First-principles data

Formula; Symmetry; Method; Result
Sr2Ga2Ge3; Cmcm; r²SCAN; "ε1 at 633 nm -0.98; ε″(633 nm) 20"
monoclinic In(O2)F4; C2/m; HSE; calculated lowest direct bandgap 2.50 eV